Calculated properties

Within GW (G0W0@PBE), AlP in F-43m (on the lattice of AlAs) is found to have a calculated electronic band gap of 2.45 eV. When unstrained AlP (F-43m) is measured, the band gap is 2.5 eV (300 K). tetragonal MgAu2F8 in I422, #97 was studied in HSE, where its median optical excitation energy equals 10.65 eV. Within GGA-PBEsol, orthorhombic CrCo2 in Cmcm, #63 (+1% (001) biaxial strain) is found to have a density of states N(E) averaged over approximately EF ± 0.2 eV of 1.127 states/eV per atom, an energy difference ΔE with respect to the unstrained lattice of 3.817 meV per atom and an avg. in-plane stress (+ = tension) of 5.763 GPa. Within r²SCAN, trigonal Ge3Si2C in P3m1, #156 (external pressure of 6 GPa) is found to have a cell parameter a of 3.616 Å, a cell length c of 18.22 Å, a mass per unit volume of 4.604 g/cm³, a mean NN distance of 2.154 Å, a shortest Si–X distance (X in the first shell) of 1.898 Å and a longest Si bond length in the first coordination shell of 2.369 Å.